First-principles data

[r2SCAN ΔSCF] cubic diamond (carbon), S_C-Va_C, charge 0, atom: S with 6 C at 1.95 Å, part of the defect (remark: such values missed their lab check, which had only other elements; one k-point can split like atoms by about 0.3 eV): S 2p binding energy minus that of sulfur substituting for carbon in charge state +2 = -3.60 eV, S 2p initial-state CLS vs. S_C (q = +2) = -3.25 eV, S 2p XPS shift due to final-state effects (referenced to sulfur substituting for carbon in the +2 charge state) = -0.35 eV
[rev-vdW-DF2] α-cristobalite SiO2(101) with 4.9 single silanols per nm², band of the Si-O stretch of OH bonded to Hf and Si (one mode per cell) at the reacting site after the step O-HfCl3* + HCOOH → O-HfCl2(O2CH)* + HCl (earlier: HfCl4 binds at O-H and loses Cl as HCl), 1.6 nm² cell (remark: not checked against measurements; the product may have lower forms): IR intensity per cell with the field normal to the surface = 41 km/mol
[r2SCAN+rVV10] Si52N56H16 model of Si-rich a-SiN:H with 13% hydrogen content, reaction Si-H + H2 → Si-H + H2 of one molecule with one Si-H bond, at one 1.48 Å bond picked for a low product, with the attacked Si bonded to 2 H and 2 N, and the leaving H to 1 Si, in the product (remark: the glass is a bond-switching model): Si(attacked)–H(attacking, from the molecule) distance = 1.48 angstrom
[optB88-vdW//rev-vdW-DF2] reaction Al(N(CH3)2)2(iPr-amd)* → Al(N(CH3)2)2* + iPr-amd* on Al/Cu-terminated θ-CuAl2(101), iPr-amd: N,N'-diisopropylacetamidinate (remark: this method puts whole depositions too far uphill): ΔE_r (each adsorbed species calculated separately) = 0.21 eV
[HSE] non-centrosymmetric orthorhombic Pca21 HfO2 with Se on 3.12% of the anion positions, stress-free, Hf32O62Se2 cell: direction-averaged clamped-strain static permittivity = 22.9, static dielectric tensor component ε_11 at fixed strain, with 1 along the long axis a = 20.1, ε_22^S (static) = 23.6, ε_cc(0) at fixed strain, c being the polar axis = 25.1
[r2SCAN+rVV10] Nb on W's site beside P on Se's site in free-standing monolayer 2H-WSe2: favoured charge state q for E_F in the middle of the gap = -1 e
[r2SCAN on r2SCAN+rVV10 geometries] Mg substituting for Hf at the 180° domain wall on (100) in ferroelectric orthorhombic (Pca2_1) HfO2, with the tetragonal pattern kept and the polar layers in register, charge -2, defect at (0, 0, 0) of the non-polar parent's cell, one defect per 51 Å² of wall (remark: not checked against measurements; uncorrected for its images' field, which can attract the wall): absolute energy difference between the two domains = 0.007 eV
[TASK on r2SCAN geometries] 1.4×10²¹ cm⁻³ Zn-doped GaAlAs2 (P-4m2 host, Al-site dopant fraction 12.5%), ordered alloy, periodic array of neutral dopants, at the undoped r2SCAN lattice, no spin-orbit coupling (remark: the same calculation in HSE06 missed its lab check): calculated bandgap shift upon doping, measured between the host-like band edges = -0.092 eV
[rev-vdW-DF2] a 6-atom Pd cluster on bare Si(100), with buckled dimers (p(2×2)), unreacted with the surface (remark: the same calculation in r2SCAN+rVV10 missed its lab check; an atom lies within the surface; a larger cell may hold a lower, longer shape; rests on an intact structure that is metastable against reacting with the surface; the flat form isn't level): heaped or upright minus flat-lying energy difference = 0.43 eV
[r2SCAN with a full core hole] amorphous In-Ga-Zn oxide (In:Ga:Zn = 3:1:1), O atom (neighbours Zn at 1.97 Å (which has 4 O), In at 2.10 Å (5 O), In at 2.20 Å (6 O)), defect-free, quenched sample 5, 1 eV broadening, energy scale calibrated to ZnO's measured peak (remark: not checked against measurements; a learned potential made the glass): cross section at the 1st of 2 maxima in the O K-edge NEXAFS spectrum = 1.01 Mb, maximum cross-section σ_max of O K-edge absorption peak 2 of 2 = 0.73 Mb
[r²SCAN] cation-codoped polar orthorhombic HfO2 containing Mg (6.25% of cation sites) and W (6.25% of cation sites), stress-free, one quasi-random Hf28Mg2W2O64 cell, uniform polarization reversal through the tetragonal structure (remark: not checked against measurements; the tetragonal structure is distorted): ΔE(reversed − initial), same dopant site occupancy = -3.0 meV per formula unit, spontaneous polarization P_s (half the switched charge along c) = 51.0 μC/cm²
[LAK on r2SCAN geometries] amorphous indium gallium zinc oxide with an atomic ratio of In:Ga:Zn = 4:1:1, In atom (bonded to 6 O at 2.11 to 2.47 Å), defect-free, quenched sample 7 (remark: such values missed their lab check, which had only other elements; a learned potential made the glass): C_Q(¹¹⁵In) = 169 MHz
[r2SCAN+rVV10] fluorinated α-Al2O3(0001) (15.3 bridging F/nm²) after adsorption of 4.4 HF/nm², 1.37 nm² cell (remark: a rebuilt layer, which a real surface needn't reach): change in vacuum level on surface modification, aligned to the potential in the slab interior = 0.20 eV
[rev-vdW-DF2] Al(CH3)2 adsorbed on Al/Sc-terminated Al3Sc(111) precovered with 2.5 (MeCp) per nm², 2.03 nm² cell (remark: this method missed its lab check on clean surfaces; the surface itself rearranges; may include a further rebuilding of the surface; the clean surface's cell may differ in width): ΔΔE_ads vs. clean surface (positive = weaker binding) = 0.47 eV
[HSE06 ΔSCF] amorphous InGaZnO4 capped with amorphous Al2O3, added N atom (bonded to 3 Al at 1.82 to 2.00 Å and 1 In at 2.16 Å; 2.6 Å into the amorphous Al2O3 from the interface) at an O vacancy with added N (charge -1; 2.6 Å into the amorphous Al2O3 from the interface) in a stack (remark: atoms' shifts narrowly missed their lab check; one small model of the interface; includes a wider rearrangement of the stack): core-level N 1s binding energy (on a scale that puts the mean O 1s line of the amorphous Al2O3 at 531 eV, calibrated to one measured line of each element) = 396.29 eV
[DFT-LDA] periodic (001) heterostructure of alternating CaTiO3 and CaZrO3 perovskite layers, 1 and 1 cation planes in turn, stress-free, space group P21, pseudocubic axes a ≤ b (remark: not checked against measurements; the cell is polar, so this may be a frozen ferroelectric's response): ionic polarisation using formal charges = 4.4 μC/cm²